Compound; Case; Method; Remark; Density of states at the Fermi level in cation plane 13 [per eV per cation]; Density of states at the Fermi level in cation plane 14 [per eV per cation]; Density of states at the Fermi level in cation plane 15 [per eV per cation]; Density of states at the Fermi level in cation plane 16 [per eV per cation]; Density of states at the Fermi level in cation plane 17 [per eV per cation]
shorted MIM structure with rhodium-terminated RhAl(001) plates and a (001)-oriented P4mm KNbO3 insulator; 17 cation layers, NbO2-terminated, CsCl-type RhAl strained to match the film, abrupt interfaces, single domain, layers numbered from the interface the polarization points away from; r²SCAN+rVV10; "not checked against measurements; the electrode is strained by up to 5.6%"; 0.33; 0.0051; 0.40; 0.0064; 0.27
P4mm BaTiO3(001) slab between two SrO-terminated SrRuO3(001) electrodes held at the same potential; 17 cation planes thick, ending in TiO2, cubic perovskite SrRuO3 strained to fit the film, abrupt single-domain model, with Al in place of all the outermost cations at its top interface, polarized toward the top interface, reached by spontaneous reversal from the opposite polarity, planes counted from the interface that the polarization points away from; r²SCAN+rVV10; not checked against measurements; 0.00013; 5.6e-05; 0.0029; 0.0032; 0.0020
tetragonal (P4mm) PbTiO3(001) sandwiched between short-circuited Ag(001) electrodes; 17 cation planes thick, ending in PbO, fcc Ag strained to fit the film, abrupt single-domain model, planes counted from the interface that the polarization points away from; r²SCAN+rVV10; "not checked against measurements; the electrode is strained by up to 5.0%"; 0.0013; 0.0031; 0.017; 0.053; 0.31
tetragonal (P4mm) PbTiO3(001) sandwiched between short-circuited Pt(001) electrodes; 17 cation planes thick, ending in TiO2, fcc Pt strained to fit the film, abrupt single-domain model, planes counted from the interface that the polarization points away from; r²SCAN+rVV10; not checked against measurements; 0.00093; 0.00074; 0.024; 0.045; 0.26
P4mm PbTiO3(001) slab between two SrO-terminated SrRuO3(001) electrodes held at the same potential; 17 cation planes thick, ending in TiO2, cubic perovskite SrRuO3 strained to fit the film, abrupt single-domain model, with Hf in place of all the outermost cations at its top interface, polarized away from the top interface, planes counted from the interface that the polarization points away from; r²SCAN+rVV10; not checked against measurements; 0.056; 0.0022; 0.29; 0.0037; 0.18